Calculated properties

At the r²SCAN level, rhombohedral MgZrO3 (magnesium zirconate) (R-3) shows a mass density of 4.70 g/cm3, an energy relative to competing phases of 73 meV atom⁻¹ and an energy of cohesion of 6.54 eV per atom.
At the r²SCAN level, tetragonal Hf4Ru5In (P4/mmm) shows a mass density of 13.21 g/cm3, an energy relative to competing phases of 12 meV atom⁻¹, an energy of cohesion of 6.67 eV per atom and an electronic density of states at the Fermi level N(E_F) of 0.21 per eV per atom.
At the r2SCAN+rVV10 level, monoclinic NaGa(SO4)2 (C2/m) shows a mass density of 3.40 g/cm3, an energy relative to competing phases of -13 meV atom⁻¹ and an energy of cohesion of 4.55 eV per atom.
At the r²SCAN level, HgCdO2 (C2/m) shows a mass density of 8.83 g/cm3, an energy relative to competing phases of -17 meV atom⁻¹ and an energy of cohesion of 2.66 eV per atom.
At the r2SCAN+rVV10 level, orthorhombic MgAuZn (Cmcm) shows a mass density of 9.19 g/cm3, an energy relative to competing phases of -5 meV atom⁻¹, an energy of cohesion of 2.84 eV per atom and an electronic density of states at the Fermi level N(E_F) of 0.29 per eV per atom.
According to r2SCAN+U, tetragonal TiSn2O6 (P42/mnm) has a mass density of 6.09 g/cm3 and an energy relative to competing phases of 27 meV atom⁻¹.
At the PBEsol level, cubic Ca3Pt2Ga (Fd-3m) shows a mass density of 7.38 g/cm3, an energy relative to competing phases of 160 meV atom⁻¹ and an electronic density of states at the Fermi level N(E_F) of 0.56 per eV per atom.
At the r2SCAN+rVV10 level, monoclinic Ag2MgGeS4 (Pc) shows a mass density of 4.14 g/cm3, an energy relative to competing phases of 16 meV atom⁻¹ and an energy of cohesion of 3.71 eV per atom.